A free-standing 0.51 nm thick (10-10) film of WC (space group P-6m2) (4 atomic layers, unlike faces with the top one C-terminated) was studied in RPBE on rescaled r2SCAN geometries (remark: functionals differ widely on its moments), where its maximum atomic magnetic moment equals 0.09 μB, its min. on-site moment μ<sub>min</sub> (negative if antiparallel to μ<sub>max</sub>) equals -0.01 μB and its summed site magnetic moments Σm_i per 4-atom cell equals 0.14 μB.
Within dielectric-dependent range-separated hybrid r2SCAN, Sn substitutional at the Ga site of freestanding single-layer GaSe is found to have a stable defect charge q (E<sub>F</sub> = midgap) of 1 e, a most positive thermodynamically stable charge of 1 e and a lower limit of the stable charge-state range of -1 e.
Within optB88-vdW//rev-vdW-DF2, the reaction RuOF4* + H* → RuOF3* + HF* on Ru(0001) (remark: this method puts whole depositions too far uphill) is found to have a reaction energy at infinite separation of the adsorbed species of 0.35 eV.
Within PBEsol, a rutile TiO<sub>2</sub> supercell (8 formula units) with 2 Sn substituting for Ti (one quasi-random cell, stress-free, space group P1, the ideal rutile cell's axes a ≤ b, single domain at 0 K and fixed strain) (remark: the same calculation in r2SCAN+rVV10 missed its lab check; functionals disagree on how polar it is; seems to include a switch that may be irreversible; the cell is polar, so this may be a frozen ferroelectric's response; undoped rutile TiO2 comes out much too soft) is found to have a ΔD/(ε<sub>0</sub> ΔE) along b between E = ±1 MV/cm of 251, a ΔP<sub>b</sub> at 1 MV/cm (stiffer polarity) of 7.99 μC/cm2, a W<sub>st</sub> (1 MV/cm, E ∥ b, stiffer sense) of 3.60 J/cm³, an electric-field-induced polarisation under 1 MV/cm in the more polarisable sense of the b axis of 36.27 μC/cm2 and an energy storage density at 1 MV/cm along b, in the softer direction of 3.78 J/cm³.
Within PBEsol, tetragonal (P42/nmc) Hf0.5Zr0.5O2 with Pb on 9.38% of the cation sites and compensating vacancies on 4.69% of the O sites (stress-free, one quasi-random Zr15Hf14Pb3O61 cell) (remark: not checked against measurements; the tetragonal cell is distorted, and is tetragonal only on average) is found to have a ⟨ε<sub>∞</sub>⟩ of 5.48.
Within RPBE//r2SCAN+rVV10, the reaction SiCl4 → SiCl3* + Cl* (dissociative adsorption) on bare Si(100), with buckled dimers (p(2×2)) (periodic cell with a 1.18 nm² cross section) (remark: r2SCAN+rVV10 missed its lab check on barriers) is found to have a reaction barrier with respect to the adsorbed initial state of 0.49 eV, a ΔE<sub>TS</sub> (vs. separated reactants) of 0.73 eV, an activation barrier for the reverse reaction of 2.03 eV and an overall activation energy (maximum energy increase from any state to any later state) of 0.73 eV.
Within ωB97M-V//r2SCAN+rVV10, the reaction SiH2Cl* → SiH* + HCl(g) (elimination from an adsorbed fragment; the group's Cl leaves with one of its own H atoms) at two bonded surface atoms (Ge-SiH2Cl and Ge-H) on otherwise H-terminated Ge(110) (1.36 nm² slab cell) (remark: not checked against measurements) is found to have a forward activation energy of 3.21 eV, a reverse activation energy from the adsorbed products of 0.37 eV and a maximum uphill energy along the full pathway through desorption, from any state to any later one of 3.21 eV.
Within rev-vdW-DF2, CH<sub>2</sub>CHCH<sub>2</sub> adlayer on Si-terminated NiSi<sub>2</sub>(111) (simulation cell of 1.15 nm² in the surface plane) (remark: not checked against measurements; the surface itself rearranges) is found to have an integral formation energy per adsorbate at 2.6 nm⁻², CH<sub>4</sub>(g)/H<sub>2</sub>(g) references of 2.37 eV, an integral formation energy per adsorbate at 3.5 nm⁻², CH<sub>4</sub>(g)/H<sub>2</sub>(g) references of 2.40 eV, an integral formation energy per adsorbate at 4.3 nm⁻², CH<sub>4</sub>(g)/H<sub>2</sub>(g) references of 2.50 eV and an integral formation energy per adsorbate at 5.2 nm⁻², CH<sub>4</sub>(g)/H<sub>2</sub>(g) references of 2.60 eV.
the Mg + Bi system (two neutral atoms in free space) (lowest of the calculated electronic states) was studied in scalar-relativistic r2SCAN, where its energy of the highest occupied orbital at an internuclear distance of 0.25 Å equals -3.46 eV, its energy of the highest occupied orbital at an internuclear distance of 0.3 Å equals -2.90 eV, its energy of the highest occupied orbital at an internuclear distance of 0.35 Å equals -2.36 eV, its energy of the highest occupied orbital at an internuclear distance of 0.4 Å equals -2.18 eV, its energy of the highest occupied orbital at an internuclear distance of 0.45 Å equals -2.14 eV and its energy of the highest occupied orbital at an internuclear distance of 0.5 Å equals -2.14 eV.
Mo substituted at the Ta position in non-crystalline Ta<sub>2</sub>N (unweighted average over sites) was studied in r²SCAN (remark: not checked against measurements; a learned potential made the glass), where its substitution energy with bulk Mo and bulk Ta as reference states equals 0.72 eV.
(Al_Hf, V_O) defect pair at the 180° domain wall parallel to (010) in the polar orthorhombic Pca2₁ phase of Hf<sub>0.5</sub>Zr<sub>0.5</sub>O<sub>2</sub> (DW with tetragonal motif retained and polar layers lined up, [001] layered cation order, net defect charge +1 e, frac. coords (0, 0, 0) and (0.25, -0.25, -0.25) in the nonpolar parent, O site (CN 3), 53 Å² of DW per defect) was studied in r2SCAN on r2SCAN+rVV10 geometries (remark: not checked against measurements; the wall slides freely from some places; the wall is held partway through a step, so it depends on the defects' spacing; uncorrected for its images' field, which can attract the wall), where its energy of attraction between the defect and the domain wall (negative if they repel) equals 0.316 eV.
Within r²SCAN, an O atom (bonded to 2 Ga and 1 Zn; 2.58 Å from the defect) at interstitial H (charge +1; as a hydroxyl; nearest metals Zn at 2.5 Å, Zn at 2.5 Å, Zn at 2.5 Å, Ga at 3.2 Å and Ga at 3.2 Å) in a-In–Ga–Zn–O with cation ratio In:Ga:Zn = 1:2:1 (remark: not checked against measurements; a learned potential made the glass; without the cell's charged background, about 0.2 eV higher per unit of positive charge; with the core hole its sign may differ) is found to have an initial-state chemical shift of the O 1s binding energy from its mean in the defect-free film of 0.34 eV and a ΔE<sub>B</sub>(O 1s, initial state) with respect to the same site in the defect-free cell of -0.03 eV.